DFT results

BMn2Pt6 (Fm-3m)
functional: r2SCAN
Mn 3d PDOS per atom integrated over occupied states: 5.4
normalized first moment of the occupied Mn 3d projected density of states about E_F: -3.09 eV
Pt 5d PDOS per atom integrated over occupied states: 9.0
normalized first moment of the occupied Pt 5d projected density of states about E_F: -3.47 eV
B 2p PDOS per atom integrated over occupied states: 2.6
normalized first moment of the occupied B 2p projected density of states about E_F: -6.00 eV

C15H12Cl2O2 (P-1)
functional: r2SCAN+rVV10
V/N: 10.2 Å^3/atom

TlBeScS3 (Cmcm)
functional: r2SCAN
energy separation between the two highest valence bands: 0.43 eV

Mg6NSi2 (Fm-3m)
functional: r2SCAN
enthalpy of formation: -0.28 eV/atom

Ge2OSc2Y2 (I4/mmm)
functional: r2SCAN
unscreened free-electron (Drude) plasma energy: 2.53 eV
minimum principal-axis bare plasma energy ħω_p,min: 2.17 eV
lowest-energy plasmon: 14.84 eV
opaque-surface solar absorptance α_sol: 56 %
light transmittance τ_v of a 10 nm layer: 29 %
hyperbolic bandwidth: 0.00 eV

GeSe4Y5 (I4/m)
functional: r2SCAN
CIELAB lightness L*: 56
colour parameter a*: -7
CIELAB yellow-blue coordinate b*: -5
CIE 1976 a,b chroma: 9

CoFeAlO4 (P41)
functional: r2SCAN+U
band gap pressure coefficient: 0.0 meV/GPa
calculated volume deformation potential of the band gap a_V: 0.01 eV
calculated hydrostatic deformation potential of the lowest direct gap (dE/d ln V): 0.21 eV
volume scaling exponent of the magnetic moment: 0.15
bulk modulus (K): 206 GPa

CFe2HfSi (Cmcm)
functional: r2SCAN
nearest-neighbour bond length d(Fe–C): 1.80 angstrom
nearest-neighbour bond length d(Fe–Si): 2.30 angstrom
nearest-neighbour bond length d(Hf–C): 2.42 angstrom